Simulation summary

B3LYP gives SnGe5Se5Te (P3m1) (at 1.5 GPa) (remark: doubtful: it relaxed to a cell whose proportions differ from the given one's by over 8%) a lowest optical phonon at the zone centre (negative if imaginary) of 24.96 cm⁻¹. r2SCAN meta-GGA gives Mg2Zn3Al (R-3m) (+1.6% biaxial strain in the (0001) plane) a lowest optical phonon at the zone centre (negative if imaginary) of 71.79 cm⁻¹. r2SCAN meta-GGA gives CrMn2Ga (Fm-3m) (remark: doubtful: the run may have ended in a false, metastable or unconverged electronic or spin state) a lowest optical phonon at the zone centre (negative if imaginary) of 158.3 cm⁻¹. r2SCAN meta-GGA gives aluminum orthoniobate (I-4m2) (started as Imm2) a lowest optical phonon at the zone centre (negative if imaginary) of 175.0 cm⁻¹, a mean electronic relative permittivity of 4.539, a long-wavelength refractive index (mean over directions) of 2.130 and a birefringence (extraordinary less ordinary index) of 0.009. GGA-PBEsol gives Ti2NbGe3 (P-6m2) a lowest optical phonon at the zone centre (negative if imaginary) of 75.33 cm⁻¹, a resistivity from phonons at 300 K (in the basal plane) of 21.98 μΩ cm, a resistivity from phonons at 300 K (along c) of 54.86 μΩ cm, an electron-phonon coupling constant λ of 0.484 and an electrons' mean free path at 300 K of 4.690 nm. r2SCAN meta-GGA predicts that BeZn2Te3 (Imm2) has a lowest optical phonon at the zone centre (negative if imaginary) of 59.31 cm⁻¹, a mean electronic relative permittivity of 7.523 and a long-wavelength refractive index (mean over directions) of 2.743. PET-OMat-S (machine-learned potential) gives Cu2Ge3S2Se3 (R3m) (at 0.5 GPa) a lowest optical phonon at the zone centre (negative if imaginary) of -69.91 cm⁻¹. r2SCAN meta-GGA gives LaAlSi (P-6m2) a lowest optical phonon at the zone centre (negative if imaginary) of 95.09 cm⁻¹. SevenNet-l3i5 (machine-learned potential) predicts that Pd5Hf (Cmmm) (on the lattice of Pd5Zn) has a lowest optical phonon at the zone centre (negative if imaginary) of 113.8 cm⁻¹. r2SCAN meta-GGA predicts that molybdenum dinitride (P-6m2) (at 5 GPa) has a lowest optical phonon at the zone centre (negative if imaginary) of 583.2 cm⁻¹, a mean lattice thermal conductivity at 300 K of 171.1 W/(m K), a lattice thermal conductivity across the c axis at 300 K of 158.0 W/(m K), a lattice thermal conductivity along the c axis at 300 K of 197.4 W/(m K) and a mean lattice thermal conductivity at 300 K with a single isotope of each element of 240.2 W/(m K). HSE06 hybrid DFT gives Ag2Ga2S3Te (C2) (-1.5% biaxial strain in the (001) plane) a lowest optical phonon at the zone centre (negative if imaginary) of 30.39 cm⁻¹. r2SCAN meta-GGA gives gallium sesquitelluride (I41md) (+1.5% biaxial strain in the (001) plane, other dimensions held) a lowest optical phonon at the zone centre (negative if imaginary) of 31.94 cm⁻¹, a mean electronic relative permittivity of 6.854 and a long-wavelength refractive index (mean over directions) of 2.618.